{"compound": "Si(100)-(2×1) surface with every surface dimer terminated by one F per atom", "system": "etch step (*O)2(*SiF)SiF + F(g) → (*O)2SiF2 + *SiF• (F• breaking the Si-Si dimer bond; O inserted in two of its back bonds), 1.18 nm² cell", "method": "r2SCAN+rVV10", "new Si–F bond length in the product [Å]": 1.57}
{"compound": "low quartz SiO2(10-10) with 7.6 vicinal silanols per square nanometre", "system": "etch step (*O)3Si(OH) + HF(g) + HF(g) → (*O)2SiF(OH) + *OH + HF(g) (HF breaking the Si-O back bond, with a second HF as the proton's relay), 1.31 nm² cell", "method": "r2SCAN+rVV10", "new Si-F bond length in the product [Å]": 1.61, "new O-H bond length in the product [Å]": 0.96}
{"compound": "β-Si3N4(0001) with 6.0 NH2 and 6.0 NH per nm²", "system": "etch step (*N)2(*NH)SiF + HF(g) + MeOH(g) → (*N)2SiF2···*NH2 + CH3OH(g) (HF adding across the Si-N back bond (to *NH), with MeOH as the proton's relay), 1.50 nm² cell", "method": "r2SCAN+rVV10", "new Si-F bond length in the product [Å]": 1.70, "new N-H bond length in the product [Å]": 1.05}